DFT results

orthorhombic Pd$_3$Ni$_3$V$_2$ in Fmmm was studied in DFT-PBEsol, where its heat of formation equals -0.16 eV per atom.
Sr2MgRhO6 in R-3 was studied in DFT-PBEsol, where its heat of formation equals -2.09 eV per atom.